HSE12s predicts that AlAg$_2$BO$_4$ (space group No. 82) has a theoretical band gap of 2.82 eV.
r2SCAN gives a substitutional lanthanum impurity at the gadolinium site in gadolinium titanate (space group No. 227) (1 in 8) a net spin moment of the cell of 49 μB and a largest spin moment on one atom of 6.897 μB.
PET-OMAD-S (machine-learned potential) predicts that Pd$_4$Sr$_2$As$_3$ (space group No. 119) has an elastic constant C44 of 29.95 GPa, a Poisson's ratio (Hill average) of 0.347, a longitudinal speed of sound in a polycrystal of 4.235 km/s, a transverse speed of sound in a polycrystal of 2.050 km/s and an elastic Debye temperature of 251.2 K.
PBE0 predicts that N substituting for O (4-fold site) in CaTiO3 (space group Imma) (1 in 24) has a theoretical gap between filled and empty levels of 2.749 eV, a net spin moment of the cell of 1 μB and a largest spin moment on one atom of 0.666 μB.
LDA predicts that a substitutional tin impurity at the aluminum site in AlNaRb$_2$H$_6$ (space group No. 225) (1 in 4) (remark: doubtful) has a net spin moment of the cell of 0.000 μB and a largest spin moment on one atom of 0.000 μB.
PBEsol predicts that a neutral carbon vacancy (site 1 of 2) in AlZr$_6$C$_4$ (space group No. 11) (44-atom cell, from the pure elements) has a defect formation energy of 2.30 eV.
WC predicts that Pd$_5$YMgP$_2$ (space group No. 123) has a volume of 15.6 Å³ per atom.
r²SCAN+SOC gives a substitutional gallium impurity at the silicon site (next to 6 Ti) in Ti$_5$WC$_4$Si$_2$ (space group No. 156) (1 in 8) a density of states within about 0.4 eV of the Fermi level of 0.294 states/eV per atom.
LDA gives a substitutional tantalum impurity at the titanium site in TiWC$_2$ (space group No. 25) (1 in 8) a density of states within about 0.4 eV of the Fermi level of 0.712 states/eV per atom.
HSE06 gives Ti3NiAg2Al15 (space group Cm) an energy of formation of -0.13 eV per atom.
SevenNet-0 (machine-learned potential) predicts that a substitutional germanium impurity at the indium site (next to 4 As) in Ga$_4$In$_3$P$_3$As$_4$ (space group No. 160) (1 in 9) has a substitution energy of 0.27 eV.
r²SCAN+rVV10 predicts that a substitutional phosphorus impurity at the arsenic site (site 1 of 2) in Sc$_8$GeAs$_5$ (space group No. 82) (1 in 10) has a substitution energy of -0.20 eV.